crystal	symmetry	theory	heat of formation [eV per atom]	experimental value
tetragonal PdAu2Cl4	I4/m, #87	r2SCAN+rVV10	-0.40	-
TiBeB	Imma	PBE	-0.61	-
rhombohedral H3AsO3	R-3, #148	r2SCAN+rVV10	-1.11	-
TlCuMgTe2	I-4m2	r2SCAN+rVV10	-0.49	-
ScRhZnSn	F-43m	r2SCAN	-0.56	-
cubic Pt4Zn3Ge5	P-43m, #215	r2SCAN	-0.39	-
monoclinic HBO2	Cc, #9	r2SCAN	-1.95	HBO2 (phase not stated): formation enthalpy -794.25 kJ/mol (298.15 K)
rhombohedral Pb2SnGeTe4	R-3m, #166	r2SCAN+rVV10	-0.30	-
Li6NCl3	I4/m	r2SCAN+D4	-1.42	-
cubic RbNbBr6	F-43m, #216	r2SCAN+rVV10	-1.26	-
half-Heusler ScPtSb	-	r2SCAN+rVV10	-1.29	-
monoclinic Sn2(SO4)F2	C2/c, #15	r2SCAN+rVV10	-1.79	-
cubic CaGa3	Pm-3m, #221	r2SCAN	-0.29	-
BaI3Br	Cm	r2SCAN+rVV10	-1.34	-
Na2LiPO4	I-4	r2SCAN+rVV10	-2.46	-
RbBa2LuSi2O8	C2/c	r2SCAN	-3.22	-
tetragonal Rb2InAlAs4	P4_2/m, #84	r2SCAN+rVV10	-0.54	-
hexagonal SnNbSe2	P-6m2, #187	r2SCAN	-0.76	-
monoclinic Re2Sb4O13	P2_1/c, #14	r2SCAN+rVV10	-1.56	-
PdSeCl	P42/mmc	r2SCAN+rVV10	-0.56	-
ScNiP	Pnma	r2SCAN	-1.28	-
trigonal NaAs4O6Br	P-31m, #162	r2SCAN+rVV10	-1.37	-
tetragonal K2TeCl4	P4/mmm, #123	r2SCAN	-1.52	-
DyMoB4	Pbam	r2SCAN	-0.69	-